Simulation summary

PBEsol on HSE06 geometries predicts that Si_Ga–Ti_Ga in beta-gallium oxide (C2/m, #12) (q = +1, S = 1/2, at the Ga site with 4 O neighbors (avg. 1.84 Å) and the Ga site with 6 O neighbors (avg. 2.00 Å), approximately Cs symmetry) has a total spin-up minus spin-down population of the Ga atoms of 0.14 electrons, a total spin-up minus spin-down population of the O atoms of 0.20 electrons, a total spin-up minus spin-down population of the Si atoms of 0.00 electrons and a total spin-up minus spin-down population of the Ti atoms of 0.65 electrons. DD-PBE0 on HSE06 geometries gives Li_Ga–Sn_Ga in wurtzite gallium nitride (defect charge 0, electron spin 1/2, point symmetry ~C1) a total spin-up minus spin-down population of the Ga atoms of -0.01 electrons, a total spin-up minus spin-down population of the Li atoms of 0.02 electrons, a total spin-up minus spin-down population of the N atoms of 0.99 electrons and a total spin-up minus spin-down population of the Sn atoms of 0.00 electrons.